First-principles data

[DFT-PBEsol] La4Rh3 (I-43d), Va_{La}[0], 28-atom supercell: N(E) within ~0.4 eV of EF = 0.686 states/eV per atom